Task: estimate the r²SCAN result for a Nb dopant on a Co site in CoSi (#198) (remark: not checked against measurements; it's magnetic in only some functionals).
Answer: formation energy relative to the most stable Nb site in the extreme Co-rich limit, where a native defect has zero formation energy 2.91 eV, formation energy relative to the most stable Nb site in the extreme Si-rich limit, where a native defect has zero formation energy 0.00 eV and defect formation energy relative to the lowest-energy Nb site, with chemical potentials halfway between their extremes 1.23 eV

Q: What does PBEsol give for a Nb dopant on a Ti site in TiSi2 (#70) (a < b < c axis setting) (remark: not checked against measurements)?
A: The formation energy relative to the most stable Nb site in the extreme Ti-rich limit, where a native defect has zero formation energy is 0.00 eV, the formation energy relative to the most stable Nb site in the extreme Si-rich limit, where a native defect has zero formation energy is 0.00 eV and the defect formation energy relative to the lowest-energy Nb site, with chemical potentials halfway between their extremes is 0.00 eV.

Task: estimate the RPBE result for a Nb dopant on a Si site in MoSi2 (#139) (remark: not checked against measurements).
Answer: formation energy relative to the most stable Nb site in the extreme Mo-rich limit, where a native defect has zero formation energy 0.00 eV, formation energy relative to the most stable Nb site in the extreme Si-rich limit, where a native defect has zero formation energy 6.92 eV and defect formation energy relative to the lowest-energy Nb site, with chemical potentials halfway between their extremes 2.90 eV